First-principles data

Formula  Space group  System  Method  Remark  Calculated widest gap near the Fermi level [eV]  Calculated gap between filled and empty levels [eV]
BaSrF2I2  R-3m  Cs substituting for Ba, 1 in 4  WC  doubtful: the moment doesn't fit the electron count, so bands are partly filled on this k-mesh  1.868  0.000